We ran r²SCAN on Ag2 S3 Si1 in Cc and found that its minimum distance from Ag to its nearest neighbors is 2.510 Å and its longest Ag–neighbour distance in the first coordination sphere is 2.640 Å. When Ag1 S1 Sc1 Se1 in Cm is calculated with r²SCAN, the minimum distance from Ag to its nearest neighbors is 2.660 Å and the longest Ag–neighbour distance in the first coordination sphere is 2.883 Å. When Ag1 Br8 Cu1 Ga2 in C2 is calculated with r²SCAN, the minimum distance from Ag to its nearest neighbors is 2.689 Å and the longest Ag–neighbour distance in the first coordination sphere is 2.704 Å. We ran r²SCAN on AuAg2 in C2/m and found that its minimum distance from Ag to its nearest neighbors is 2.876 Å and its longest Ag–neighbour distance in the first coordination sphere is 2.945 Å. We ran r²SCAN on silver orthoarsenate in P-43n (+1% equibiaxial strain in (001)) (remark: doubtful: two programs disagree under PBEsol) and found that its minimum distance from Ag to its nearest neighbors is 2.356 Å. We ran r²SCAN on Ag1 Au1 Ba1 F6 in C2 and found that its minimum distance from Ag to its nearest neighbors is 2.151 Å and its longest Ag–neighbour distance in the first coordination sphere is 2.403 Å.